{"formula": "Al4PBiSb2", "sg": "R3m, no. 160", "xc": "LDA", "remark": "doubtful: it includes the strain energy of another functional's geometry", "formation energy [eV/atom]": -0.12}
{"formula": "Sc4Mo4Sn3Ge", "sg": "I4mm", "xc": "HSE06", "formation energy [eV/atom]": -0.33}
{"formula": "K2Mg2PAs", "sg": "P4mm, no. 99", "xc": "LAK", "formation energy [eV/atom]": -0.78}
{"formula": "Ca2HfZrGe2O10", "sg": "P-1, no. 2", "xc": "LAK", "remark": "doubtful: it includes the strain energy of another functional's geometry", "formation energy [eV/atom]": -3.07}
{"formula": "ZrWTi2", "sg": "Fm-3m", "xc": "PBEsol", "formation energy [eV/atom]": 0.11}
{"formula": "CsRb2Au3", "sg": "P4/mmm, no. 123", "xc": "rSCAN", "remark": "doubtful: it includes the strain energy of another functional's geometry", "formation energy [eV/atom]": -0.29}
{"formula": "Pb3Ge4", "sg": "R-3m, no. 166", "xc": "PBEsol", "formation energy [eV/atom]": 0.25}
{"formula": "La2Pt2SbAs", "sg": "C2/m, no. 12", "xc": "MACE-MPA-0 (machine-learned potential)", "formation energy [eV/atom]": -1.25}